First-principles data

LaFe [Cmcm, no. 63] / MACE-MPA-0 (machine-learned potential) / volume 24 Å³/atom
MoRu4Al3 [Pmmm] / DFT-r2SCAN / volume 14 Å³/atom
Cs₂FeBrF₆ [I4/mmm, no. 139], AFM, alternating (110) planes / DFT-PBEsol (remark: doubtful: the cells may differ in a second way, such as a distortion that only some of them made, so their differences needn't come from the stated change) / volume 20 Å³/atom
ordered GaP₀.₅As₀.₅ [P3m1, no. 156] / MACE-MPA-0 (machine-learned potential) / volume 22 Å³/atom